Calculated properties

We ran PBEsol+D3 on the neutral silicon vacancy (3-fold site) in C1 Ge1 Si2 (space group P63mc, hexagonal) (32-atom cell, μ_i = μ_i(pure element)) (remark: doubtful: it includes the strain energy of another functional's geometry) and found that its defect formation energy is -0.87 eV.